Simulation summary

When Sc replacing Hf (Sc_Hf) in monoclinic HfO2 (P21/c, monoclinic) (total spin moment of 2 μB in the +1 charge state and 1 μB in the 0 charge state) is calculated with HSE06 (remark: the same atoms are lower as another defect; from an extrapolated curve; such values missed their lab check), the reorganization energy in charge state +1, from the optimized geometry of charge state 0 is 1.06 eV and the HR factor, q = +1, starting at the q = 0 geometry is 32.
We ran r²SCAN on Co replacing Zr (Co_Zr) in m-ZrO2 (total spin moment of 4 μB in the +1 charge state and 5 μB in the 0 charge state) (remark: the same atoms are lower as another defect; the spin is unsure; from an extrapolated curve; such values missed their lab check) and found that its reorganization energy in charge state +1, from the optimized geometry of charge state 0 is 0.93 eV and its HR factor, q = +1, starting at the q = 0 geometry is 28.
We ran DD-r2SCAN on Sb replacing Si (Sb_Si) in low quartz (SiO2) (μ_tot(q = 0) = 1 μB, μ_tot(q = -1) = 0 μB, q = 0 in a metastable atomic configuration) (remark: such values missed their lab check) and found that its reorganization energy in charge state 0, from the optimized geometry of charge state -1 is 1.49 eV, its HR factor, q = 0, starting at the q = -1 geometry is 54, its effective vibrational energy ħΩ of the charge 0 state along the 0/-1 configuration coordinate is 23 meV, its reorganization energy in charge state -1, from the optimized geometry of charge state 0 is 1.70 eV, its HR factor, q = -1, starting at the q = 0 geometry is 51 and its effective vibrational energy ħΩ of the charge -1 state along the 0/-1 configuration coordinate is 28 meV.
We ran HSE06 on Sb replacing N (Sb_N) in β-Si3N4 (at the N site with 3 Si neighbors (average distance 1.74 Å), spin moment 0 μB in the +2 charge state and 1 μB in the +1 charge state, with the +2 charge state in a metastable structure) (remark: it has rearranged away from the named sites; one charge is never the lowest (negative U); such values missed their lab check) and found that its reorganization energy in charge state +2, from the optimized geometry of charge state +1 is 1.27 eV, its HR factor, q = +2, starting at the q = +1 geometry is 30, its effective vibrational energy ħΩ of the charge +2 state along the +2/+1 configuration coordinate is 37 meV, its reorganization energy in charge state +1, from the optimized geometry of charge state +2 is 1.19 eV, its HR factor, q = +1, starting at the q = +2 geometry is 29 and its effective vibrational energy ħΩ of the charge +1 state along the +2/+1 configuration coordinate is 35 meV.
When a substitutional Pd atom (Pd_Si) in Si (total spin moment of 0 μB in the +2 charge state and 1 μB in the +1 charge state) is calculated with HSE06 (remark: such values missed their lab check), the reorganization energy in charge state +2, from the optimized geometry of charge state +1 is 0.13 eV, the HR factor, q = +2, starting at the q = +1 geometry is 8.6, the effective vibrational energy ħΩ of the charge +2 state along the +2/+1 configuration coordinate is 15 meV, the reorganization energy in charge state +1, from the optimized geometry of charge state +2 is 0.14 eV, the HR factor, q = +1, starting at the q = +2 geometry is 9.2 and the effective vibrational energy ħΩ of the charge +1 state along the +2/+1 configuration coordinate is 15 meV.
When Cr replacing Al (Cr_Al) in sapphire (Al2O3) (total spin moment of 1 μB in the +2 charge state and 2 μB in the +1 charge state) is calculated with r²SCAN (remark: from an extrapolated curve; such values missed their lab check), the reorganization energy in charge state +2, from the optimized geometry of charge state +1 is 0.83 eV and the HR factor, q = +2, starting at the q = +1 geometry is 11.
When Pt on Hf's site in HfZrO4 (Pc) (net spin 1 μB at charge -3 and 0 μB at charge -4) is calculated with HSE06 (remark: it has rearranged away from the named sites; one charge is never the lowest (negative U); such values missed their lab check), the reorganization energy in charge state -3, from the optimized geometry of charge state -4 is 1.50 eV and the reorganization energy in charge state -4, from the optimized geometry of charge state -3 is 1.51 eV.
We ran r²SCAN on a W interstitial defect (W_i) in 4H-SiC (total spin moment of 1 μB in the +3 charge state and 0 μB in the +2 charge state) (remark: such values missed their lab check) and found that its reorganization energy in charge state +3, from the optimized geometry of charge state +2 is 0.35 eV, its HR factor, q = +3, starting at the q = +2 geometry is 9.8, its effective vibrational energy ħΩ of the charge +3 state along the +3/+2 configuration coordinate is 28 meV, its reorganization energy in charge state +2, from the optimized geometry of charge state +3 is 0.38 eV, its HR factor, q = +2, starting at the q = +3 geometry is 11 and its effective vibrational energy ħΩ of the charge +2 state along the +3/+2 configuration coordinate is 30 meV.
We ran DD-r2SCAN on a vacancy of Hf in HfSiO4 (I41/amd) (net spin 0 μB at charge 0 and 1 μB at charge -1) (remark: a lower electronic state was found; one charge is never the lowest (negative U); such values missed their lab check) and found that its reorganization energy in charge state 0, from the optimized geometry of charge state -1 is 3.24 eV and its reorganization energy in charge state -1, from the optimized geometry of charge state 0 is 5.14 eV.
When a substitutional Sb atom (Sb_C) in cubic diamond (C) (total spin moment of 0 μB in the +1 charge state and 1 μB in the 0 charge state) is calculated with HISS (remark: from an extrapolated curve; such values missed their lab check), the reorganization energy in charge state 0, from the optimized geometry of charge state +1 is 0.16 eV and the HR factor, q = 0, starting at the q = +1 geometry is 4.7.
When Re replacing Ga (Re_Ga) in GaN (total spin moment of 1 μB in the +3 charge state and 2 μB in the +2 charge state) is calculated with HISS (remark: such values missed their lab check), the reorganization energy in charge state +3, from the optimized geometry of charge state +2 is 0.70 eV, the HR factor, q = +3, starting at the q = +2 geometry is 13, the effective vibrational energy ħΩ of the charge +3 state along the +3/+2 configuration coordinate is 50 meV, the reorganization energy in charge state +2, from the optimized geometry of charge state +3 is 0.71 eV, the HR factor, q = +2, starting at the q = +3 geometry is 13 and the effective vibrational energy ħΩ of the charge +2 state along the +3/+2 configuration coordinate is 51 meV.
When Be replacing In (Be_In) in bixbyite In2O3 (In site type: 6 × O at mean 2.19 Å, spin polarization 2 μB at q = +1 and 1 μB at q = 0) is calculated with HSE06 (remark: the same atoms are lower as another defect; from an extrapolated curve; such values missed their lab check), the reorganization energy in charge state +1, from the optimized geometry of charge state 0 is 0.97 eV and the HR factor, q = +1, starting at the q = 0 geometry is 31.
We ran DD-RSH-CAM on Rh on Si's site in GeSi3 (P-4m2) (an ordered alloy, on the 1c site with 4 Si neighbours at a mean 2.36 Å) (remark: a charge may not be stable; unreliable, as a larger cell changes the relaxation energy greatly; this method missed its lab check on levels) and found that its Franck-Condon shift dFC for capture of an electron by a center of charge +1 is 0.20 eV and its average phonon energy ⟨ħω⟩ for electron trapping at a defect of charge +1 is 27 meV.
We ran HISS on O replacing P (O_P) in InP (total spin moment of 0 μB in the +1 charge state and 1 μB in the 0 charge state) (remark: such values missed their lab check) and found that its reorganization energy in charge state +1, from the optimized geometry of charge state 0 is 0.13 eV, its HR factor, q = +1, starting at the q = 0 geometry is 5.6, its effective vibrational energy ħΩ of the charge +1 state along the +1/0 configuration coordinate is 21 meV, its reorganization energy in charge state 0, from the optimized geometry of charge state +1 is 0.13 eV, its HR factor, q = 0, starting at the q = +1 geometry is 5.4 and its effective vibrational energy ħΩ of the charge 0 state along the +1/0 configuration coordinate is 22 meV.
We ran DD-r2SCAN on P replacing O (P_O) in MgO (total spin moment of 1 μB in the +2 charge state and 2 μB in the +1 charge state) (remark: one charge is never the lowest (negative U); a lower electronic state was found; such values missed their lab check) and found that its reorganization energy in charge state +2, from the optimized geometry of charge state +1 is 1.96 eV and its reorganization energy in charge state +1, from the optimized geometry of charge state +2 is 3.56 eV.
We ran HSE06 on interstitial C in beta-Ga2O3 (C2/m) (net spin 0 μB at charge +4 and 1 μB at charge +3) (remark: one charge is never the lowest (negative U); from an extrapolated curve; such values missed their lab check) and found that its reorganization energy in charge state +3, from the optimized geometry of charge state +4 is 2.10 eV and its HR factor, q = +3, starting at the q = +4 geometry is 42.